Computed values

When a neutral molybdenum vacancy defect in Co₅Mo (space group R3̄c) (simulation box of 36 atoms) is calculated with DFT (r2SCAN), the density of states within about 0.4 eV of the Fermi energy is 0.982 states/eV per atom, the degree of spin polarisation around EF is -48.23 %, the net spin magnetic moment per cell is 46.05 Bohr magnetons and the largest atomic spin magnetic moment is 1.948 Bohr magnetons.